Crystal	Space group	System	Method	Minimum surface energy among (010) terminations at the Au-rich end of the chemical potential range [J/m^2]	(010) work function (most stable termination, Au-rich limit) [eV]
YAu	Cmcm	face: (0 1 0), rich: Au	r²SCAN+rVV10	1.23	3.46